At the PET-OMat-S (machine-learned potential) level, MnCoZn4 (P4/mmm, tetragonal) (-1% uniaxial strain along [100]) shows a strain energy of 0.305 meV atom⁻¹ and a uniaxial stress (tension positive) of -0.766 GPa.
At the PET-OMAD-S+D3(BJ) (machine-learned potential) level, GaAlSb2 (P3m1) (+2% uniaxial strain along [0001]) shows a strain energy of 3.123 meV atom⁻¹ and a uniaxial stress (tension positive) of 1.815 GPa.
According to rVV10, CdI2-type hafnium diselenide (+3% shear strain between [1-100] and [0001]) has a strain energy of 0.748 meV atom⁻¹ and a shear stress σs of 0.297 GPa.
According to r²SCAN, Mg6SSe2Te3 (Pm, monoclinic) (+2.4% biaxial strain in the (100) plane, other dimensions held) has a strain energy of 10.08 meV atom⁻¹ and a mean in-plane stress (negative in compression) of 2.205 GPa.